Relaxed structures from a DFT study of an O vacancy holding one H in amorphous Sn-Zn oxide (Sn:Zn = 1:1)

They can include metastable forms and reference structures, such as a clean host or a free molecule. Learned potentials proposed many of the starting structures, and made any amorphous part.

A periodic cell (O93Sn31Zn31), relaxed in r2SCAN:
155
Lattice="12.3863 0 0 0 12.3863 0 0 0 12.3863" pbc="T T T"
O 3.727 10.1 0.002
O 6.74 1.241 0.227
Sn 8.024 7.766 0.535
O 1.647 11.441 0.455
Zn 0.08 0.339 0.598
Zn 3.043 0.987 0.567
O 1.844 5.023 0.597
O 8.836 5.92 0.716
Zn 1.795 7.184 0.796
O 6.007 8.606 0.841
O 8.461 9.839 0.772
O 9.087 0.22 1.05
Zn 7.587 4.443 1.011
O 6.098 5.785 1.137
Sn 0.824 3.329 1.251
Zn 3.583 4.131 1.298
O 10.805 8.24 1.346
Sn 10.332 10.283 1.489
O 11.745 2.028 1.708
O 11.154 4.937 1.757
Sn 4.705 7.258 1.792
O 2.751 2.476 1.905
Sn 2.973 10.485 1.864
O 3 8.42 1.973
O 6.787 11.573 1.985
O 11.592 11.694 2.013
O 3.881 12.237 1.953
Sn 7.721 1.299 2.112
O 8.355 3.187 2.209
Zn 10.284 3.279 2.35
Zn 6.725 9.641 2.433
O 3.732 5.597 2.527
O 0.934 6.917 2.516
O 7.786 7.984 2.575
Sn 11.338 6.79 2.789
O 6.062 1.577 3.216
Zn 10.956 0.637 3.262
O 1.123 3.863 3.295
O 4.887 10.065 3.332
O 9.684 10.034 3.415
O 1.716 10.589 3.401
Sn 5.264 12.11 3.397
Zn 1.943 5.624 3.559
O 8.924 0.723 3.677
O 5.388 7.413 3.676
Zn 1.534 8.609 3.681
Zn 2.821 2.104 3.814
O 9.693 6.58 3.953
O 10.757 2.513 4.127
O 12.006 8.41 4.091
Zn 4.739 5.418 4.209
Zn 8.446 11.28 4.176
Sn 7.711 6.987 4.317
O 11.997 5.591 4.546
O 3.766 0.367 4.623
O 4.213 3.329 4.643
Zn 1.151 11.964 4.601
O 6.664 11.531 4.761
O 1.128 1.64 4.905
Sn 12.291 3.54 4.872
O 2.935 8.382 4.945
O 11.496 11.801 4.892
Zn 9.02 2.168 4.999
Zn 5.911 2.387 5.008
O 6.491 5.543 4.977
Sn 10.919 9.723 5.049
Sn 4.87 8.859 5.058
O 2.985 5.612 5.258
O 6.995 8.578 5.383
O 7.559 3.171 5.546
Sn 10.664 6.232 5.941
O 9.225 10.705 6.008
O 8.653 6.169 6.191
O 10.754 4.077 6.295
O 10.196 8.226 6.261
Sn 3.493 3.975 6.414
O 4.622 10.403 6.418
Zn 2.701 7.188 6.46
Zn 7.051 11.991 6.535
O 5.704 1.073 6.635
O 1.119 3.619 6.591
O 1.831 11.98 6.578
Sn 3.955 12.383 6.593
Sn 7.308 4.771 6.744
Zn 8.341 8.89 6.7
O 9.229 1.179 6.753
Sn 10.605 12.053 6.811
O 11.772 10.271 6.949
O 3.235 1.991 7.01
O 4.539 7.828 7.017
Sn 1.281 1.542 7.053
O 11.71 1.332 7.192
O 5.43 4.05 7.205
O 12.192 6.38 7.31
O 2.037 8.851 7.681
Sn 10.256 2.754 7.751
O 2.819 5.159 7.859
Zn 1.093 10.622 7.873
O 8.503 3.805 8.102
Zn 5.786 2.29 8.152
Sn 3.939 9.531 8.206
Sn 0.798 4.895 8.319
O 7.305 11.562 8.28
O 7.145 6.121 8.406
Zn 10.421 9.515 8.386
Zn 5.362 6.845 8.459
O 3.776 11.642 8.501
Zn 0.607 7.864 8.641
O 8.532 8.729 8.648
O 10.254 11.491 8.721
O 11.763 3.519 8.931
O 1.431 1.254 9.081
Zn 8.503 0.347 9.171
O 5.591 8.791 9.28
Zn 7.15 10.071 9.368
O 9.658 1.954 9.51
O 4.401 2.494 9.505
Zn 3.528 4.222 9.576
O 1.167 6.359 9.63
O 11.474 8.518 9.584
Zn 3.26 0.811 9.702
Sn 8.363 7.005 9.747
O 6.965 1.998 9.754
O 4.686 5.701 9.814
O 0.844 10.891 9.811
O 1.687 3.847 9.971
Sn 8.384 3.456 10.137
O 3.288 9.213 10.111
O 9.359 5.311 10.277
Zn 11.351 11.462 10.339
Sn 0.376 2.349 10.468
O 8.769 12.096 10.949
O 11.598 0.814 11.207
O 6.858 7.168 11.166
O 6.432 10.402 11.171
Sn 5.523 2.202 11.253
Zn 1.039 5.38 11.25
O 9.3 7.986 11.288
Sn 5.003 8.933 11.348
Sn 1.938 10.157 11.289
O 4.166 0.724 11.421
O 6.892 4.079 11.409
Sn 5.476 5.582 11.585
Sn 11.357 8.323 11.582
Zn 9.788 1.23 11.823
O 12.059 3.785 11.812
O 11.73 6.399 11.8
O 9.363 3.197 11.947
O 4.458 3.806 12.031
O 1.012 8.526 11.996
O 11.099 10.293 11.951
O 1.413 1.878 12.193
Sn 10.403 4.983 12.152
O 4.134 7.122 12.151
Sn 7.529 11.584 12.375

A periodic cell (HO92Sn31Zn31, charge +1), relaxed in r2SCAN:
155
Lattice="12.3863 0 0 0 12.3863 0 0 0 12.3863" pbc="T T T"
O 6.805 1.306 0.225
Zn 0.295 0.341 0.52
Sn 8.027 7.779 0.516
O 1.499 11.248 0.51
Zn 3.189 1.14 0.62
O 1.779 5.027 0.677
O 8.814 5.912 0.697
O 8.486 9.868 0.726
Zn 1.744 7.19 0.848
O 6.009 8.642 0.809
Zn 7.527 4.449 0.918
O 9.152 0.268 1.066
O 6.085 5.836 1.118
Zn 3.545 4.195 1.261
O 10.803 8.216 1.329
Sn 0.792 3.263 1.358
Sn 10.343 10.246 1.456
Sn 4.692 7.298 1.75
O 11.145 4.951 1.821
O 12.146 1.579 1.912
O 2.989 8.43 1.934
Sn 2.956 10.486 1.867
O 6.801 11.609 1.941
O 3.843 12.253 1.949
O 2.78 2.547 1.966
H 11.535 11.413 1.953
Sn 7.789 1.398 2.096
O 8.199 3.34 2.281
Zn 6.736 9.699 2.384
O 3.736 5.641 2.521
O 7.833 8.077 2.531
O 0.918 6.98 2.589
Sn 11.308 6.828 2.808
Zn 9.728 4.243 3.027
O 6.112 1.571 3.212
Zn 11.004 0.929 3.317
O 1.088 3.941 3.327
O 4.867 10.079 3.291
O 9.649 10.047 3.385
O 1.637 10.614 3.37
Sn 5.282 12.126 3.356
Zn 1.981 5.668 3.55
O 9.479 6.196 3.648
O 5.442 7.431 3.617
O 8.996 0.809 3.657
Zn 1.462 8.657 3.719
Zn 2.852 2.11 3.856
O 10.677 2.824 4.079
O 11.889 8.427 4.107
Zn 8.48 11.371 4.135
Zn 4.739 5.385 4.185
Sn 7.617 6.965 4.163
O 3.781 0.381 4.598
O 11.895 5.668 4.574
Zn 1.137 12 4.611
O 4.254 3.356 4.654
O 6.675 11.479 4.701
O 11.498 11.932 4.76
O 1.122 1.715 4.931
Sn 12.313 3.598 4.923
O 2.957 8.404 4.88
Zn 5.954 2.376 5.006
O 6.463 5.577 5.012
Sn 4.901 8.87 5.032
Zn 9.039 2.155 5.057
Sn 10.811 9.771 5.055
O 2.991 5.631 5.284
O 7.017 8.495 5.39
O 7.597 3.239 5.469
O 9.27 10.864 5.947
O 8.729 6.173 6.137
Sn 10.76 6.255 6.109
O 10.185 8.23 6.32
Sn 3.552 3.998 6.437
O 10.831 4.144 6.405
Zn 2.693 7.249 6.418
O 4.666 10.422 6.395
Zn 7.016 11.775 6.513
Sn 3.985 0.018 6.57
O 5.764 1.036 6.595
O 1.151 3.662 6.636
O 1.853 12.017 6.564
Sn 7.336 4.774 6.726
O 9.295 1.284 6.795
O 11.8 10.345 6.837
Sn 10.641 12.128 6.771
Zn 8.175 8.098 6.872
O 3.283 2.006 6.989
O 4.538 7.855 6.995
Sn 1.329 1.579 7.074
O 11.76 1.377 7.217
O 5.492 4.022 7.213
O 12.334 6.418 7.349
O 2.053 8.879 7.654
Sn 10.315 2.799 7.819
Zn 1.094 10.643 7.843
O 2.888 5.117 7.921
Zn 5.836 2.234 8.132
O 8.522 3.846 8.115
O 7.216 6.323 8.231
Sn 3.956 9.559 8.188
Zn 10.39 9.513 8.281
O 7.292 11.592 8.293
Sn 0.882 4.91 8.389
Zn 5.355 6.874 8.443
O 3.8 11.657 8.48
Zn 0.679 7.903 8.7
O 8.549 8.69 8.682
O 10.285 11.496 8.671
O 11.821 3.553 9.011
O 1.498 1.3 9.102
Zn 8.543 0.342 9.153
O 5.599 8.817 9.269
Zn 7.185 10.07 9.345
O 9.699 1.972 9.545
O 4.446 2.47 9.49
O 11.456 8.513 9.518
Zn 3.576 4.189 9.619
Zn 3.317 0.792 9.724
O 7.004 1.988 9.748
O 1.24 6.391 9.683
O 4.798 5.649 9.754
Sn 8.386 6.981 9.79
O 0.846 10.881 9.79
O 1.721 3.889 10.082
O 3.29 9.223 10.088
Sn 8.395 3.446 10.15
O 9.354 5.288 10.294
Zn 11.331 11.446 10.322
Sn 0.439 2.355 10.514
O 8.835 12.115 10.947
O 11.666 0.793 11.225
Sn 5.565 2.236 11.239
O 6.874 7.167 11.154
O 6.457 10.45 11.152
Zn 1.063 5.408 11.311
O 9.313 7.984 11.299
Sn 5.005 9.007 11.332
Sn 1.904 10.099 11.272
O 6.867 4.089 11.38
O 4.227 0.75 11.454
Sn 11.355 8.275 11.521
Sn 5.461 5.625 11.57
O 11.695 6.329 11.75
Zn 9.851 1.247 11.819
O 1.002 8.436 11.937
O 11.124 10.249 11.91
O 9.319 3.183 11.983
O 12.027 3.649 11.979
O 4.438 3.843 12.003
O 4.142 7.164 12.099
O 1.518 1.884 12.206
Sn 10.404 4.918 12.239
O 3.698 10.149 12.364
Sn 7.569 11.63 12.362

A periodic cell (HO92Sn31Zn31, charge +1), relaxed in HSE06:
155
Lattice="12.3863 0 0 0 12.3863 0 0 0 12.3863" pbc="T T T"
O 6.782 1.319 0.225
Zn 0.298 0.341 0.512
Sn 8.017 7.785 0.499
O 1.486 11.224 0.518
Zn 3.207 1.138 0.627
O 1.765 5.022 0.688
O 8.803 5.926 0.669
O 8.497 9.871 0.725
O 6.009 8.638 0.795
Zn 7.526 4.461 0.894
Zn 1.723 7.202 0.879
O 9.117 0.318 1.056
O 6.074 5.844 1.102
Zn 3.542 4.202 1.246
O 10.824 8.197 1.342
Sn 0.809 3.245 1.355
Sn 10.347 10.189 1.467
Sn 4.697 7.301 1.74
O 11.112 4.996 1.822
O 12.166 1.576 1.916
O 3.002 8.434 1.929
Sn 2.943 10.485 1.867
H 11.482 11.402 1.94
O 6.795 11.606 1.929
O 2.778 2.554 1.967
O 3.844 12.233 1.96
Sn 7.774 1.423 2.089
O 8.186 3.353 2.267
Zn 6.724 9.698 2.365
O 3.749 5.648 2.512
O 7.82 8.072 2.505
O 0.913 6.981 2.623
Sn 11.304 6.829 2.834
Zn 9.713 4.263 3.026
O 6.11 1.553 3.208
Zn 10.993 0.947 3.312
O 1.058 3.945 3.317
O 4.878 10.075 3.304
O 9.653 10.037 3.396
O 1.647 10.611 3.374
Sn 5.292 12.111 3.355
Zn 1.997 5.647 3.538
O 8.985 0.832 3.642
O 5.444 7.438 3.608
O 9.457 6.226 3.651
Zn 1.462 8.662 3.739
Zn 2.859 2.103 3.862
O 10.675 2.842 4.076
Sn 7.604 6.98 4.138
O 11.88 8.434 4.113
Zn 8.505 11.396 4.138
Zn 4.752 5.384 4.183
O 3.803 0.376 4.597
O 11.86 5.659 4.585
Zn 1.114 11.992 4.622
O 4.255 3.354 4.659
O 6.688 11.483 4.692
O 11.486 11.935 4.761
O 1.116 1.726 4.934
Sn 12.309 3.595 4.923
O 2.976 8.399 4.884
Zn 5.948 2.359 5.006
O 6.498 5.575 4.989
Sn 4.907 8.876 5.032
Zn 9.046 2.16 5.062
Sn 10.797 9.756 5.068
O 3.011 5.617 5.29
O 7.013 8.472 5.391
O 7.588 3.223 5.483
O 9.287 10.865 5.949
Sn 10.759 6.233 6.131
O 8.752 6.142 6.161
O 10.191 8.21 6.323
Sn 3.565 3.989 6.436
O 10.839 4.119 6.413
Zn 2.729 7.246 6.417
O 4.661 10.421 6.393
Zn 6.992 11.769 6.517
Sn 3.972 0.014 6.561
O 5.743 1.024 6.606
O 1.134 3.655 6.633
O 1.852 12.03 6.565
Sn 7.347 4.767 6.716
O 9.324 1.281 6.79
O 11.803 10.344 6.822
Sn 10.653 12.12 6.769
Zn 8.18 8.047 6.876
O 3.273 2.007 6.973
O 4.549 7.875 7.009
Sn 1.326 1.587 7.072
O 11.77 1.357 7.233
O 5.5 4.032 7.196
O 12.319 6.383 7.363
O 2.064 8.884 7.67
Sn 10.324 2.784 7.824
O 2.876 5.079 7.915
Zn 1.094 10.64 7.85
Zn 5.839 2.244 8.129
O 8.528 3.839 8.107
O 7.226 6.321 8.227
Sn 3.957 9.566 8.192
Zn 10.382 9.507 8.281
O 7.313 11.576 8.289
Sn 0.881 4.886 8.39
Zn 5.374 6.891 8.46
O 3.796 11.656 8.461
Zn 0.681 7.875 8.7
O 8.547 8.67 8.688
O 10.304 11.491 8.666
O 11.83 3.534 9.014
O 1.501 1.321 9.098
Zn 8.557 0.33 9.154
O 5.585 8.836 9.289
Zn 7.185 10.073 9.365
O 9.687 1.982 9.541
O 4.455 2.482 9.488
O 11.472 8.527 9.52
Zn 3.573 4.195 9.625
Zn 3.326 0.804 9.712
O 1.238 6.362 9.673
O 7.003 2.012 9.752
O 4.788 5.665 9.76
Sn 8.385 6.976 9.794
O 0.861 10.885 9.809
Sn 8.396 3.462 10.137
O 1.714 3.882 10.091
O 3.296 9.26 10.096
O 9.351 5.297 10.277
Zn 11.345 11.441 10.33
Sn 0.444 2.355 10.521
O 8.825 12.116 10.954
O 6.887 7.164 11.148
O 11.666 0.806 11.22
Sn 5.571 2.253 11.23
O 6.457 10.457 11.178
Zn 1.041 5.39 11.313
O 9.315 7.982 11.299
Sn 4.993 9.032 11.34
Sn 1.894 10.084 11.283
O 4.229 0.785 11.448
O 6.869 4.108 11.357
Sn 11.353 8.269 11.508
Sn 5.466 5.639 11.561
O 11.678 6.327 11.727
Zn 9.841 1.261 11.807
O 0.996 8.422 11.931
O 11.123 10.222 11.92
O 9.323 3.212 11.961
O 12.027 3.648 12
O 4.461 3.856 12
O 4.166 7.185 12.09
O 1.519 1.881 12.208
Sn 10.401 4.928 12.247
O 3.681 10.152 12.371
Sn 7.575 11.644 12.374

A periodic cell (O93Sn31Zn31), relaxed in HSE06:
155
Lattice="12.3863 0 0 0 12.3863 0 0 0 12.3863" pbc="T T T"
O 3.714 10.098 0.009
Sn 7.537 11.592 0.002
O 6.716 1.247 0.227
Sn 8.015 7.772 0.523
O 1.636 11.414 0.461
Zn 0.07 0.334 0.594
Zn 3.054 0.991 0.575
O 1.82 5.016 0.61
O 8.825 5.935 0.685
Zn 1.77 7.202 0.832
O 6.013 8.601 0.831
O 8.477 9.839 0.779
O 9.057 0.265 1.038
Zn 7.587 4.454 0.987
O 6.088 5.792 1.123
Sn 0.825 3.316 1.252
Zn 3.572 4.137 1.278
O 10.836 8.227 1.359
Sn 10.345 10.236 1.501
O 11.745 2.04 1.71
O 11.12 4.973 1.756
Sn 4.711 7.262 1.783
O 2.74 2.485 1.908
Sn 2.96 10.484 1.862
O 3.011 8.425 1.966
O 6.785 11.57 1.975
O 11.55 11.692 1.993
O 3.878 12.219 1.963
Sn 7.707 1.317 2.102
O 8.347 3.193 2.189
Zn 10.281 3.299 2.355
Zn 6.721 9.636 2.422
O 3.743 5.603 2.514
O 0.932 6.921 2.554
O 7.776 7.967 2.559
Sn 11.34 6.79 2.811
O 6.064 1.555 3.217
Zn 10.935 0.639 3.25
O 1.095 3.868 3.293
O 4.895 10.061 3.341
O 9.691 10.032 3.423
O 1.717 10.592 3.396
Sn 5.273 12.094 3.393
Zn 1.965 5.602 3.547
O 8.912 0.744 3.663
O 5.38 7.421 3.668
Zn 1.531 8.622 3.707
Zn 2.827 2.097 3.82
O 9.693 6.615 3.961
O 10.759 2.527 4.124
O 11.999 8.42 4.105
Zn 4.754 5.425 4.202
Zn 8.472 11.308 4.19
Sn 7.718 6.99 4.303
O 3.786 0.357 4.621
O 4.216 3.326 4.648
O 11.963 5.58 4.553
Zn 1.131 11.957 4.614
O 6.672 11.52 4.749
O 1.127 1.644 4.908
Sn 12.286 3.538 4.876
O 11.483 11.794 4.893
Zn 9.027 2.172 5.007
Zn 5.912 2.372 5.011
O 6.519 5.547 4.958
O 2.952 8.386 4.95
Sn 4.877 8.864 5.055
Sn 10.908 9.718 5.062
O 3.007 5.601 5.265
O 6.996 8.557 5.381
O 7.555 3.17 5.549
Sn 10.662 6.221 5.952
O 9.243 10.695 6.014
O 8.664 6.157 6.183
O 10.752 4.059 6.302
O 10.21 8.214 6.276
Sn 3.511 3.967 6.413
O 4.625 10.403 6.418
Zn 2.735 7.188 6.457
Zn 6.99 11.941 6.544
O 5.685 1.055 6.644
O 1.098 3.61 6.588
O 1.831 11.992 6.581
Sn 3.938 12.38 6.583
Sn 7.32 4.771 6.734
Zn 8.347 8.846 6.705
O 9.26 1.184 6.753
Sn 10.611 12.049 6.814
O 11.776 10.277 6.94
O 3.225 1.992 6.993
O 4.55 7.847 7.031
Sn 1.278 1.549 7.051
O 11.719 1.316 7.203
O 5.443 4.054 7.185
O 12.178 6.345 7.316
O 2.049 8.856 7.7
Sn 10.265 2.746 7.756
O 2.809 5.115 7.854
Zn 1.095 10.62 7.883
Zn 5.79 2.295 8.147
O 8.51 3.807 8.095
Sn 3.942 9.537 8.208
Sn 0.796 4.871 8.316
O 7.323 11.541 8.279
O 7.162 6.133 8.39
Zn 10.421 9.51 8.381
Zn 5.382 6.86 8.476
O 3.772 11.641 8.481
Zn 0.607 7.839 8.642
O 8.533 8.71 8.658
O 10.27 11.488 8.718
O 11.772 3.501 8.932
O 1.434 1.277 9.077
Zn 8.514 0.337 9.169
O 5.579 8.809 9.299
Zn 7.158 10.072 9.396
O 9.643 1.967 9.504
O 4.409 2.502 9.501
Zn 3.525 4.225 9.582
O 1.164 6.33 9.615
O 11.492 8.538 9.587
Zn 3.268 0.82 9.689
O 6.962 2.022 9.759
O 4.69 5.704 9.817
Sn 8.362 6.999 9.755
O 0.859 10.899 9.83
O 1.679 3.842 9.983
Sn 8.383 3.471 10.124
O 3.296 9.25 10.117
O 9.358 5.32 10.265
Zn 11.363 11.46 10.347
Sn 0.38 2.349 10.477
O 8.756 12.096 10.954
O 11.595 0.825 11.2
Sn 5.527 2.214 11.244
Zn 1.016 5.365 11.25
O 6.87 7.166 11.161
O 6.436 10.404 11.2
O 9.301 7.985 11.29
Sn 1.93 10.142 11.298
O 4.161 0.759 11.417
O 6.896 4.1 11.386
Sn 4.995 8.955 11.356
Sn 5.484 5.595 11.577
Sn 11.352 8.319 11.572
Zn 9.777 1.244 11.809
O 12.049 3.781 11.824
O 11.712 6.399 11.777
O 9.361 3.223 11.925
O 4.482 3.817 12.028
O 1.006 8.513 11.986
O 11.096 10.271 11.962
O 4.162 7.143 12.14
O 1.402 1.872 12.203
Sn 10.397 4.992 12.15

A periodic cell (HO92Sn31Zn31, net moment 1 μB), relaxed in r2SCAN:
155
Lattice="12.3863 0 0 0 12.3863 0 0 0 12.3863" pbc="T T T"
O 6.779 1.294 0.265
Zn 0.312 0.332 0.483
O 1.79 4.837 0.489
Sn 7.945 7.671 0.537
O 1.5 11.209 0.481
Zn 3.17 1.15 0.605
Zn 2.022 6.854 0.587
O 8.342 9.855 0.682
O 8.867 5.859 0.787
O 5.945 8.643 0.841
Zn 7.538 4.411 0.929
O 9.159 0.169 1.064
O 6.177 5.939 1.126
O 10.818 8.528 1.232
Sn 0.617 3.288 1.346
Sn 10.163 10.548 1.252
Zn 3.465 4.14 1.375
O 11.194 4.322 1.643
Sn 4.654 7.332 1.84
Sn 2.986 10.511 1.808
H 11.562 11.486 1.759
O 12.214 1.477 1.938
O 3.965 12.203 1.883
O 2.795 2.45 1.955
O 2.991 8.523 2.025
O 6.822 11.626 1.985
Sn 7.777 1.385 2.118
Sn 0.233 8.563 2.148
O 0.915 6.758 2.2
O 8.21 3.313 2.293
Zn 6.812 9.684 2.384
O 3.713 5.664 2.512
O 7.9 8.028 2.544
Zn 9.824 4.317 2.982
O 6.109 1.568 3.25
Zn 10.948 0.935 3.262
O 1.182 3.841 3.307
O 9.72 10.194 3.263
O 5.001 10.046 3.376
O 1.825 10.889 3.434
Sn 5.29 12.117 3.403
O 8.976 0.816 3.664
Zn 1.632 5.76 3.658
O 5.5 7.384 3.653
Zn 2.845 2.189 3.837
O 10.703 2.765 4.043
O 9.272 5.819 4.11
Zn 8.464 11.364 4.133
Zn 4.663 5.405 4.22
Sn 7.573 6.897 4.152
O 0.002 8.821 4.193
O 3.809 0.412 4.628
O 12.12 5.554 4.627
Zn 1.819 9.362 4.556
Zn 1.082 12.219 4.563
O 4.259 3.359 4.684
O 6.694 11.535 4.765
O 11.489 11.936 4.773
Sn 12.331 3.556 4.891
Sn 10.835 9.818 4.942
O 1.141 1.743 4.982
Zn 9.042 2.276 5.011
Zn 5.951 2.395 5.035
O 3.178 8.26 4.955
Sn 5.072 8.871 5.112
O 2.912 5.577 5.22
O 6.382 5.678 5.222
O 7.103 8.5 5.368
O 7.564 3.283 5.526
O 10.113 8.117 5.696
Sn 10.633 6.123 5.827
O 9.259 10.802 5.923
O 10.77 4.021 6.322
Sn 3.486 3.992 6.442
O 4.627 10.41 6.422
Zn 2.819 7.076 6.518
Zn 7.094 11.941 6.538
Sn 3.98 0.015 6.595
O 1.835 11.998 6.562
O 5.742 1.063 6.662
O 9.246 1.234 6.718
O 1.165 3.627 6.665
O 8.821 6.205 6.749
Zn 8.426 8.214 6.744
Sn 10.599 12.096 6.748
Sn 7.309 4.805 6.831
O 11.697 10.264 6.879
O 3.261 1.995 7.042
Sn 1.304 1.559 7.122
O 4.595 7.844 7.075
O 11.736 1.311 7.227
O 5.406 4.036 7.273
O 12.109 6.399 7.292
O 2.008 8.864 7.567
Sn 10.254 2.745 7.782
O 2.819 5.29 7.827
Zn 1.04 10.615 7.803
O 8.447 3.716 8.13
Zn 5.775 2.284 8.181
Sn 3.907 9.528 8.199
Sn 0.751 4.933 8.287
O 7.321 11.554 8.292
O 7.02 6.03 8.55
Zn 5.291 6.836 8.545
Zn 0.522 7.849 8.524
Zn 10.307 9.629 8.467
O 3.781 11.632 8.508
O 8.529 8.647 8.634
O 10.255 11.562 8.686
O 11.771 3.496 8.914
O 1.474 1.192 9.119
Zn 8.486 0.348 9.183
O 5.569 8.811 9.296
Zn 7.127 10.043 9.328
O 9.661 1.923 9.532
Zn 3.511 4.246 9.546
O 11.404 8.505 9.514
O 4.388 2.522 9.556
O 1.069 6.386 9.629
Zn 3.316 0.783 9.745
O 6.944 1.971 9.792
Sn 8.345 6.923 9.759
O 0.869 10.832 9.758
O 1.683 3.858 9.876
O 4.544 5.768 9.917
O 3.225 9.056 10.07
Sn 8.366 3.423 10.151
Zn 11.423 11.509 10.25
O 9.328 5.253 10.322
Sn 0.425 2.338 10.443
O 8.707 12.115 10.975
O 6.347 10.462 11.12
O 11.64 0.799 11.211
Zn 0.881 5.312 11.203
O 6.782 7.179 11.164
Sn 1.881 10.013 11.247
Sn 5.532 2.257 11.284
O 9.219 7.943 11.302
Sn 4.99 8.94 11.331
O 6.845 4.11 11.382
O 4.234 0.729 11.463
Sn 11.257 8.289 11.51
Sn 5.408 5.592 11.645
O 12.014 3.692 11.709
O 11.021 10.312 11.736
Zn 9.803 1.208 11.766
O 11.616 6.355 11.809
O 9.262 3.115 11.968
O 0.948 8.425 12.078
O 1.471 1.893 12.173
O 4.492 3.811 12.168
Sn 10.395 4.849 12.245
O 4.007 7.107 12.233
O 3.675 10.119 12.288
Sn 7.405 11.631 12.348

A periodic cell (HO92Sn31Zn31, net moment 1 μB), relaxed in HSE06:
155
Lattice="12.3863 0 0 0 12.3863 0 0 0 12.3863" pbc="T T T"
O 6.78 1.294 0.26
Zn 0.312 0.356 0.462
O 1.765 4.846 0.492
Sn 7.931 7.652 0.533
O 1.478 11.21 0.469
Zn 3.183 1.165 0.619
Zn 2.034 6.86 0.614
O 8.335 9.853 0.689
O 8.866 5.854 0.763
O 5.944 8.641 0.827
Zn 7.544 4.401 0.903
O 9.144 0.163 1.065
O 6.187 5.957 1.116
O 10.806 8.526 1.23
Sn 0.599 3.296 1.337
Sn 10.143 10.538 1.263
Zn 3.444 4.143 1.363
O 11.186 4.326 1.615
Sn 4.668 7.348 1.843
Sn 2.942 10.53 1.787
H 11.54 11.453 1.785
O 12.198 1.493 1.916
O 3.969 12.178 1.898
O 2.791 2.453 1.964
O 3.029 8.558 2.045
O 6.819 11.63 1.977
Sn 7.763 1.377 2.114
Sn 0.2 8.567 2.141
O 0.932 6.794 2.22
O 8.202 3.297 2.271
Zn 6.822 9.68 2.374
O 3.725 5.681 2.486
O 7.884 8 2.529
Zn 9.818 4.317 2.963
O 6.105 1.544 3.245
Zn 10.947 0.949 3.255
O 1.149 3.842 3.29
O 9.716 10.18 3.278
O 5.063 10.032 3.415
O 1.833 10.898 3.433
Sn 5.301 12.092 3.409
O 8.976 0.833 3.646
Zn 1.614 5.748 3.666
O 5.501 7.378 3.656
Zn 2.856 2.17 3.841
O 10.706 2.779 4.039
O 9.278 5.837 4.092
Sn 7.572 6.886 4.145
Zn 4.661 5.403 4.203
O 12.379 8.843 4.171
Zn 8.497 11.394 4.159
Zn 1.84 9.327 4.488
O 3.831 0.393 4.636
O 12.119 5.541 4.642
Zn 1.068 12.207 4.587
O 4.256 3.354 4.689
O 6.717 11.562 4.767
O 11.482 11.936 4.775
Sn 12.33 3.547 4.89
O 1.141 1.747 4.982
Zn 9.048 2.274 5.014
Zn 5.944 2.373 5.033
O 3.201 8.273 4.988
Sn 10.834 9.812 4.954
Sn 5.088 8.869 5.124
O 2.925 5.569 5.222
O 6.401 5.651 5.192
O 7.102 8.466 5.375
O 7.556 3.258 5.541
O 10.144 8.11 5.732
Sn 10.634 6.11 5.824
O 9.287 10.801 5.931
O 10.772 4.007 6.318
Sn 3.493 3.987 6.436
O 4.645 10.406 6.438
Zn 2.852 7.068 6.528
Sn 3.968 0.006 6.596
Zn 7.049 11.916 6.559
O 1.839 12.014 6.57
O 5.718 1.046 6.683
O 9.281 1.237 6.717
O 1.158 3.623 6.658
O 8.817 6.176 6.703
Sn 7.31 4.793 6.816
Zn 8.429 8.167 6.753
Sn 10.616 12.094 6.751
O 11.711 10.275 6.87
O 3.254 2 7.03
Sn 1.306 1.57 7.122
O 4.606 7.856 7.103
O 11.75 1.302 7.231
O 5.408 4.042 7.26
O 12.093 6.37 7.296
O 2.018 8.87 7.597
Sn 10.262 2.741 7.779
O 2.815 5.266 7.816
Zn 1.048 10.615 7.813
O 8.457 3.725 8.123
Zn 5.766 2.294 8.181
Sn 3.906 9.527 8.207
Sn 0.75 4.918 8.278
O 7.35 11.527 8.297
O 7.043 6.052 8.52
Zn 0.506 7.829 8.524
Zn 10.302 9.624 8.458
O 3.773 11.625 8.5
Zn 5.31 6.846 8.575
O 8.534 8.619 8.645
O 10.274 11.557 8.681
O 11.781 3.484 8.902
O 1.48 1.218 9.116
Zn 8.507 0.336 9.181
O 5.554 8.821 9.331
Zn 7.122 10.039 9.356
O 9.65 1.935 9.518
Zn 3.505 4.255 9.547
O 11.42 8.537 9.531
O 4.393 2.536 9.564
O 1.066 6.366 9.61
Zn 3.324 0.795 9.742
O 6.94 1.991 9.793
Sn 8.335 6.917 9.775
O 0.878 10.848 9.775
O 1.675 3.861 9.872
O 4.554 5.765 9.934
Sn 8.364 3.429 10.135
O 3.225 9.08 10.081
O 9.319 5.257 10.309
Zn 11.426 11.507 10.263
Sn 0.429 2.348 10.441
O 8.695 12.122 10.982
O 6.335 10.473 11.148
O 11.639 0.818 11.195
Zn 0.856 5.312 11.194
O 6.793 7.16 11.165
Sn 1.862 10.001 11.247
Sn 5.541 2.272 11.28
O 9.209 7.94 11.311
Sn 4.968 8.967 11.348
O 6.844 4.119 11.362
O 4.235 0.766 11.469
Sn 11.239 8.296 11.512
O 12.001 3.699 11.692
Sn 5.411 5.599 11.655
Zn 9.795 1.214 11.763
O 11.593 6.365 11.793
O 11 10.309 11.752
O 9.26 3.13 11.942
O 0.932 8.428 12.079
O 1.464 1.921 12.176
O 4.521 3.819 12.184
Sn 10.389 4.854 12.225
O 4.018 7.126 12.24
O 3.644 10.129 12.287
Sn 7.409 11.636 12.357
